Simulation summary

bcc Mo bicrystal containing interstitial C at an asymmetric Σ75 boundary, (3 -4 0)∥(2 -11 10), misoriented by 52.2°, site ranked 26 of 140 by stability with a machine-learned interatomic potential (1 = most stable), 0.67 solute atoms/nm² / RPBE (remark: not checked against measurements) / impurity segregation energy from the most stable site in the molybdenum bulk (negative if the impurity is bound) -1.44 eV